[r²SCAN] orthorhombic Ca3Cu2Zn2Si4 (Immm): closest Si–Si contact distance = 2.36 Å, minimum Zn–Si interatomic distance = 2.38 Å, minimum Cu–Si interatomic distance = 2.40 Å, minimum Ca–Si interatomic distance = 3.12 Å
[r²SCAN] tetragonal LaCu2InSn (P4/nmm): minimum Cu–Sn interatomic distance = 2.54 Å, minimum Cu–In interatomic distance = 2.67 Å, minimum La–Sn interatomic distance = 3.37 Å